First-principles data

Q: What does r²SCAN+rVV10 give for an Al atom (bonded to 3 Cl, and to O of the surface) of intact adsorbed AlCl3 on α-cristobalite SiO₂(101), 4.9 Si-H nm⁻² (surface coverage 0.61 nm⁻²)?
A: The shortest Al–Cl bond length is 2.10 angstrom, the Al-Cl bond length (max) is 2.11 angstrom, the adsorbate–surface Al–O bond length is 1.98 angstrom and the vertical distance above the highest heavy atom of the adsorbate-free surface is 2.1 angstrom.

Task: estimate the r²SCAN+rVV10 result for an Al atom (in AlCl2; bonded to 2 Cl, and to 3 Cu of the surface) of the adsorbed product of the step AlCl3 → AlCl2* + Cl* on bare Cu(111) (coverage 1.14 per nm²) (remark: the product may have lower forms).
Answer: shortest Al–Cl bond length 2.10 angstrom, Al-Cl bond length (max) 2.18 angstrom, length of the shortest bond from aluminum to surface copper 2.42 angstrom, length of the longest bond from aluminum to surface copper 2.86 angstrom and vertical distance above the highest heavy atom of the adsorbate-free surface 2.0 angstrom